Calculated properties

Formula & Symmetry & System & Theory & Remark & Result \\
\hline
RuBi4Br2 & I4/m & +1% biaxial strain in the (110) plane & rev-vdW-DF2 & doubtful: the cells may differ in a second way, such as a distortion that only some of them made, so their differences needn't come from the stated change & hole eff. mass (directional harmonic avg.) 2.434 m₀; energy relative to the unstrained structure 0.473 meV/atom; average in-plane stress (tensile positive) 0.274 GPa \\
KNaLiAg3P2 & R3m & same cell size and shape as KNaLiAu3P2 & GGA-PBEsol & - & median energy of optical excitations 2.414 eV \\
tetragonal YbH$_{4}$As$_{2}$ & I4$_{1}$/amd & - & GGA-PBEsol & - & electron effective mass m* 0.42 m₀ \\
Sr2ZrPt3Sb4 & P-4m2 & +2.4% biaxial strain in the (001) plane & HSE & - & average DOS within approximately ±0.2 eV of the Fermi level 0.339 states/eV per atom \\
monoclinic Y$_{2}$CoMnCSi$_{2}$ & Cm & -1% uniaxial strain parallel to [001] & GGA-PBEsol & - & average volume per atom 15.0 Å³/atom \\
rhombohedral LaAlP$_{2}$O$_{6}$ & R$\bar{3}$m & - & HSE06+BSE & doubtful & binding energy of the lowest Q = 0 exciton 1.223 eV; lowest bright exciton energy 3.752 eV; refractive index at 589 nm including excitonic effects 2.185 \\
orthorhombic ZrTiTe$_{4}$ & Cmc2$_{1}$ & at a pressure of 1.5 GPa & r²SCAN+rVV10 & - & average volume per atom 28.2 Å³/atom \\
monoclinic Sr$_{2}$CaO$_{2}$I$_{2}$ & C2/m & - & GGA-PBEsol & - & hole eff. mass (directional harmonic avg.) 1.163 m₀; Voigt–Reuss–Hill shear modulus 15.18 GPa; polycrystalline Young's modulus (Hill) 39.32 GPa; Poisson's ratio (Voigt–Reuss–Hill average) 0.295; longitudinal wave velocity of the polycrystalline aggregate 3.384 km s⁻¹ \\